DFT results

We ran r²SCAN on an O atom (neighbours Ga at 1.85 Å (which has 5 O), Zn at 1.99 Å (3 O), In at 2.10 Å (6 O); 2.76 Å from the defect) at an O vacancy holding one H (charge +1; as H on metal; the missing O was bonded to 2 In and 2 Zn; nearest metals Zn at 1.8 Å, Zn at 1.8 Å, In at 2.6 Å, In at 2.7 Å and Ga at 2.8 Å) in amorphous phase of InGaZnO$_{4}$ (270 K/ps quench) (remark: not checked against measurements; a learned potential made the glass; without the cell's charged background, about 0.2 eV higher per unit of positive charge; with the core hole its sign may differ) and found that its O 1s BE shift (initial state only) vs. mean O BE of the defect-free film is -0.16 eV and its initial-state oxygen 1s core-electron binding energy minus that of the same atom without the defect is 0.35 eV.